| Crystal | Space group | System | Theory | Remark | Result |
|---|---|---|---|---|---|
| glassy SiO_x at x = 1.75 (Si40O70 structural model) | - | reaction Si-O + HBr → Si-Br + H-O of one molecule with one Si-O bond, one bond chosen for product stability, 1.64 Å long, coordination 4 O at the attacked Si and 2 Si at the leaving O, angle at that O 128° | r2SCAN+rVV10 | this method missed its lab check on reaction energies; the glass is a bond-switching model | E(product) − E(empty glass) − E(free molecule) -0.45 eV |
| MoP | P-6m2 | Au migration by the vacancy mechanism, on Mo's site, paired with a vacancy of Mo | RPBE on r2SCAN geometries | not checked against measurements; a structure wasn't relaxed in its final electronic state; a saddle isn't fully relaxed; activation energies built on it missed their lab check | Em in the (001) plane 3.74 eV; upper bound on the barrier to 3D long-range migration, Em 5.19 eV; E_saddle,max (solute hops) − E_min (solute–vacancy pair) 0.24 eV |
| CH2NH(ads) → CHNH(ads) + H(ads) on Al-terminated NiAl(100) | - | - | harmonic transition-state theory on RPBE//rev-vdW-DF2 | - | log10 of the rate constant of the forward reaction in s⁻¹ at 200 °C 6.4; log10 of the rate constant of the forward reaction in s⁻¹ at 300 °C 7.6; log10 of the rate constant of the forward reaction in s⁻¹ at 400 °C 8.5; lg(k_rev/s⁻¹) at 300 °C, site-normalised, unit coverages 4.9; log10 of the reactive sticking coefficient at 300 °C 0.0 |
| aqueous-phase Ge–O bond scission in the cluster model Ge(GeH3)(OH)2–OGeH3 of native GeOx, etchant H3PO4 | - | 3 extra explicit H2O, [etchant] = 1 M, associative pathway | r2SCAN-D4/SMD//B3LYP-D4 | this method missed its lab check; the change with temperature is unreliable | log10 of the Eyring rate constant per bond (s⁻¹) at 80 °C and 1 M etchant 5.1; log10 of the Eyring rate constant per bond (s⁻¹) at 160 °C and 1 M etchant 4.4 |
| single Au adatom on hydroxylated monoclinic HfO2(-111), with 2.3 terminal OH and 2.3 bridging OH per nm² | - | no reaction with the surface | HSE06+D3(BJ)//r2SCAN+rVV10 | the same calculation in r2SCAN+rVV10 missed its lab check | energy gain on adsorption of an isolated atom, E(slab) + E(free atom) − E(adatom/slab) 1.00 eV |
| WN | Pm-3m | He trapped at a vacancy of N, He next to 5 N | r2SCAN | rough, from a coarse k-mesh | relaxation volume 1.6 Å3 |
| gallium vacancy near the interface of an Al2O3 layer on the Ga-terminated GaAs(001) surface | - | depth 0.8 Å into GaAs from interface 1 (top cation-terminated GaAs(001)/Al2O3 interface), bonded to 2 As and 2 O | HSE06 | one site in one model; this method missed its lab check | 75As isotropic hyperfine interaction at the main spin-bearing atom, charge state 0 163.2 MHz |
| α-cristobalite SiO2(101) with 4.9 single silanols per nm² | - | band of the bend of OH bonded to Si (the highest in wavenumber of 4 such; one mode per cell) at the reacting site after the step O-Ru(C5H5)* + HCOOH → O-Ru(O2CH)* + CpH (earlier: RuCp2 binds at O-H and loses Cp as CpH), 1.6 nm² cell | PBEsol | not checked against measurements; the product may have lower forms | IIR per cell (E ⊥ surface) 11 km/mol |
| Cu_i point defect near the interface of a-Al2O3 on a-InGaZn4O7 | - | z = 1.8 Å into a-Al2O3 (z = 0 at interface 1), nearest bonded atoms 4 O at q = +3 and 4 O at q = +1 | HISS | one site in one model; not converged with the cell's size; the same calculation in HSE06 missed its lab check | effective Hubbard correlation energy U of the defect at charge +2 2.17 eV |
| wurtzite AlN with Zn on 8.33% of the cation sites and Zr on 8.33% of the cation sites | - | (0001) film at +2% biaxial strain, one quasi-random Al40Zn4Zr4N48 cell, uniform polarization reversal through the layered hexagonal structure | r2SCAN+rVV10 | this method missed its lab check; real films switch at far lower fields | Ec,int from the path's maximum slope, forward direction 22.9 MV/cm; Ec,int from the path's maximum slope, backward direction 23.2 MV/cm |
| α-AlF3(01-12) with one added AlF3 unit | - | reaction Al(CH3COO)2* + F* + CH3COOH(g) → Al(CH3COO)3* + HF(g) at the added Al atom (originally bonded to 5 F), 1.92 nm² cell | r2SCAN+rVV10 | not checked against measurements; a state is an ion pair, not a neutral adsorbed molecule; a state may be metastable | reaction energy of the ligand's uptake 0.19 eV |
| second transition state in the aqueous cleavage of the Zr-O bond of ZrF3-OSi(OH)3 (a cluster model of a silicate of Zr) by HF2⁻ | - | 3 further explicit waters, etchant at 1 mol/L, a path on which the metal first binds the new group; at this point: Zr-F forms and H transfer | ωB97M-V/SMD//B3LYP-D4 | - | Zr(central)–O(leaving) Wiberg index 0.67; intrinsic atomic orbital (IAO) charge on the Zr center 1.85 e; intrinsic atomic orbital (IAO) charge of the departing oxygen -0.99 e; Wiberg index for the partially formed Zr-F bond 0.10 |
| a-InGaO (In:Ga = 1:1) | - | Ga atom (with a share of the trapped electrons; neighbours O at 1.89, 1.89, 2.02 and 2.16 Å; nearest metal In at 2.72 Å; 1.71 Å from the defect) at an O vacancy holding one H (charge -1; as H on metal; the missing O was bonded to 1 In and 3 Ga; nearest metals In at 1.5 Å, Ga at 1.7 Å, Ga at 2.1 Å, Ga at 2.7 Å and Ga at 3.0 Å) | LAK on r2SCAN geometries | such values missed their lab check; a learned potential made the glass; metals trap two of the electrons, and in HSE06 such forms are almost never as stable as charge +1; includes a lasting rearrangement of the glass | quadrupole interaction constant C_Q of the ⁷¹Ga nucleus -18.0 MHz; asymmetry parameter η of the electric field gradient tensor 0.80 |
| decomposition of SiCl2* to SiCl* + Cl* over silicon-terminated Mo3Si(110) with preadsorbed carbon (8.9 atoms/nm²) | - | A = 1.35 nm² | r2SCAN+rVV10//rev-vdW-DF2 | the same calculation in rev-vdW-DF2 missed its lab check on clean surfaces' barriers; the surface itself rearranges; the layer rearranges into a higher form than its reference, and a lower one may exist; the saddle has no imaginary mode on a rigid slab; may include a further rebuilding of the surface | reverse barrier referenced to the products adsorbed separately 0.79 eV |
| one helium atom introduced into the amorphous TiN structure | - | mean across supercells | r2SCAN on a learned potential's geometries | a learned potential made the glass | mean jump distance along the easiest infinite diffusion path 2.0 Å |
| 3R-molybdenum disulphide | R3m | S-site Br, at the 3a Wyckoff position with 3 Mo nearest neighbours, average distance 2.40 Å | r2SCAN+rVV10 with HSE06 band edges | a charge may not be stable; this method missed its lab check | q_min (lowest stable charge state) -1 e |